First-principles data

optB88-vdW predicts that a neutral vanadium vacancy defect (Va_V) in VTl2F6 [Fm-3m, #225] (36-atom host supercell) has a density of states within about 0.4 eV of the Fermi level of 0.415 states/eV per atom, a net spin moment of the cell of 0.002 μB and a largest spin moment on one atom of 0.000 μB.
r2SCAN+rVV10 gives Fe2Co3PtNi2 [Cmmm] a density of states within about 0.4 eV of the Fermi level of 0.630 states/eV per atom, a spin polarisation near the Fermi level of -56.05 % and a largest spin moment on one atom of 3.122 μB.